beta-SiC, point defect Ga_C, RTA at 300 K, q = +1, S = 2/2, n_def = 1×10²⁰ cm⁻³, without phonon–carrier scattering by r²SCAN + T-matrix and Boltzmann transport (remark: this method missed its lab check on dopants that give free carriers; the defect's scattering is probably a little low; leaves out scattering by the defect's spin or reorientation; may not be converged in the phonon mesh; rough, as its electronic state depends on the k-points) => phonon frequency f_50 at 50% of the accumulated κph 1.9 THz, Λph at 50% cumulative κph 2800 nm